First-principles data

Crystal & Symmetry & System & Method & Result \\
\hline
Bi$_{2}$KMg$_{2}$Rb & No. 99 & - & r2SCAN & a-axis length 4.942 angstrom; length of lattice vector c 8.585 angstrom \\
K$_{2}$PbSe$_{4}$Sn$_{2}$ & No. 12 & germanium substituting for tin, 1 in 12 & r2SCAN & a-axis length 17.66 angstrom; b-axis length 4.179 angstrom; length of lattice vector c 8.621 angstrom; average of the 3 shortest interatomic distances from the doping site 2.572 angstrom; ΔV$_{atom}$/V$_{atom}$ -0.791 % \\
LiMoS2 & P-1 & N substituting for S (site 3 of 4), 1 in 24 & r2SCAN & a-axis length 6.239 angstrom; b-axis length 6.669 angstrom; length of lattice vector c 6.777 angstrom; average of the 6 shortest interatomic distances from the doping site 2.380 angstrom; ΔV$_{atom}$/V$_{atom}$ -0.556 % \\
VW4CrN6 & P3m1 & - & PBEsol & a-axis length 2.803 angstrom; length of lattice vector c 16.67 angstrom \\
BiSb23Te24 & P3m1 & - & r2SCAN+D3(BJ) & a-axis length 8.603 angstrom; length of lattice vector c 24.26 angstrom \\
MoN$_{8}$Ta$_{2}$W$_{5}$ & No. 1 & carbon substituting for nitrogen (site 8 of 8), 1 in 16 & r2SCAN & a-axis length 2.885 angstrom; b-axis length 6.421 angstrom; length of lattice vector c 9.564 angstrom; average of the 6 shortest interatomic distances from the doping site 2.190 angstrom; ΔV$_{atom}$/V$_{atom}$ 0.227 % \\
Zr3TiSeTe7 & P3m1 & P substituting for Te (site 6 of 7), 1 in 21 & r2SCAN+D3(BJ) & a-axis length 3.894 angstrom; length of lattice vector c 26.16 angstrom; average of the 3 shortest interatomic distances from the doping site 2.535 angstrom; ΔV$_{atom}$/V$_{atom}$ -1.508 % \\
MoTaTe$_{4}$ & - & iodine substituting for tellurium (site 2 of 4) in a sheet, 1 in 24 & r2SCAN & a-axis length 3.420 angstrom; b-axis length 6.503 angstrom; vertical height h between the lowest and highest atoms 4.259 angstrom; average of the 3 shortest interatomic distances from the doping site 2.791 angstrom; relative variation of the area per atom 0.753 % \\
In4GaAlP6 & P3m1 & - & r2SCAN & a-axis length 4.072 angstrom; length of lattice vector c 20.00 angstrom \\
CaBi2O6 & P42/mnm & Ti substituting for Bi, 1 in 8 & r2SCAN & a-axis length 4.993 angstrom; length of lattice vector c 10.01 angstrom; average of the 6 shortest interatomic distances from the doping site 1.989 angstrom; ΔV$_{atom}$/V$_{atom}$ -1.759 % \\
RuCoNi2 & P-6m2 & Cu substituting for Ru, 25% Cu & PBEsol & a-axis length 2.520 angstrom; length of lattice vector c 8.115 angstrom; average of the 12 shortest interatomic distances from the doping site 2.538 angstrom; ΔV$_{atom}$/V$_{atom}$ -1.583 % \\
Hf$_{5}$Ru$_{6}$Zr & No. 65 & - & r2SCAN & a-axis length 4.576 angstrom; b-axis length 13.73 angstrom; length of lattice vector c 6.463 angstrom \\
TiMo₅IrAg & Pmm2 & point defect Cd_Ag, 1-in-4 replacement & r2SCAN & a-axis length 5.006 angstrom; b-axis length 5.027 angstrom; length of lattice vector c 4.983 angstrom; average of the 12 shortest interatomic distances from the doping site 2.827 angstrom; ΔV$_{atom}$/V$_{atom}$ 0.370 % \\
Zr5Pb3O & P63/mcm & - & PBEsol & a-axis length 8.483 angstrom; length of lattice vector c 5.773 angstrom \\
Ag$_{3}$PSe$_{4}$ & No. 31 & platinum substituting for silver (site 2 of 2), 1 in 12 & PBEsol & a-axis length 7.795 angstrom; b-axis length 7.270 angstrom; length of lattice vector c 6.490 angstrom; average of the 6 shortest interatomic distances from the doping site 2.655 angstrom; ΔV$_{atom}$/V$_{atom}$ -1.276 % \\
HfPt$_{3}$S$_{8}$ & No. 12 & - & HSE06+D3 & a-axis length 11.51 angstrom; b-axis length 7.012 angstrom; length of lattice vector c 8.354 angstrom; mass density 6.929 g cm⁻³; average distance from each atom to its closest neighbor 2.392 angstrom; conventional-cell β 133.5 degrees \\